Computed values

When AuSn<sub>8</sub>Sb in C222, orthorhombic (ε<sub>biax</sub> = +0.75% in the (001) plane) is calculated with r2SCAN meta-GGA, the density of states within about 0.2 eV of the Fermi level is 0.447 states/eV per atom, the energy relative to the unstrained cell is 0.682 meV/atom and the mean in-plane stress, positive in tension is 0.546 GPa.
We ran DFT (PBE) on Hf<sub>2</sub>Ti<sub>3</sub>SiCN<sub>3</sub> in Imm2, orthorhombic (external pressure of 1.5 GPa) and found that its calculated band gap is 0.00 eV.
When SmPtGa<sub>3</sub> in I-4m2, tetragonal is calculated with SevenNet-l3i5 (machine-learned potential) (remark: not the ground state), the volume is 19.0 Å³ per atom.
We ran PW91 on BiIn<sub>3</sub>O<sub>6</sub> in R3, rhombohedral (ε<sub>biax</sub> = +2.4% in the (11-20) plane) and found that its calculated smallest direct gap is 2.300 eV.
When BaSrRu<sub>2</sub>O<sub>6</sub> in Imm2, orthorhombic (ε<sub>biax</sub> = +2% in the (001) plane, all other strains zero) is calculated with DFT-LDA (remark: doubtful), the density of states within about 0.2 eV of the Fermi level is 0.664 states/eV per atom, the largest spin moment on one atom is 0.759 μB and the energy relative to the unstrained cell is 11.63 meV/atom.
When YSc in P-6m2, hexagonal is calculated with DFT (PBEsol), the lattice constant a is 3.445 Å, the lattice constant c is 5.326 Å, the density is 4.060 g/cm³, the mean distance to the nearest neighbour is 3.324 Å, the shortest distance from Y to its first shell of neighbours is 3.324 Å and the longest distance from Y to its first shell of neighbours is 3.445 Å.
We ran DFT-LDA on cuprite cuprous oxide (ε<sub>biax</sub> = +2.4% in the (001) plane, all other strains zero) and found that its calculated band gap is 0.53 eV. When unstrained Cu2O (cuprite, Pn-3m) is measured, the band gap is 2.1 eV.
We ran r2SCAN meta-GGA on OsIrS<sub>4</sub> in P2/m, monoclinic (in the OsIrSe<sub>4</sub> lattice) and found that its calculated band gap is 0.00 eV.
When beta-tridymite silica (under uniaxial strain of +1.6% in the [0001] direction) is calculated with DFT (PBEsol), the lowest optical phonon at the zone centre (negative if imaginary) is -88.79 cm⁻¹.
When a two-dimensional (2D) nanosheet of TiMoTe<sub>4</sub> (uniaxial Δa/a<sub>0</sub> = +2% at fixed transverse dimensions, with a the shortest lattice vector) is calculated with DFT (PBEsol) (remark: doubtful), the work function is 5.02 eV.
We ran r2SCAN meta-GGA on LiLaV<sub>2</sub>O<sub>7</sub> in I-4m2, tetragonal and found that its volume is 11.7 Å³ per atom.
We ran DFT (PBEsol) on Pb<sub>2</sub>ZrSnO<sub>6</sub> in P4/mmm, tetragonal and found that its density is 8.626 g/cm³, its mean distance to the nearest neighbour is 2.216 Å, its lattice constant a is 5.793 Å, its lattice constant c is 4.132 Å and its mean distance from the Pb site to its 12 nearest neighbours is 2.905 Å.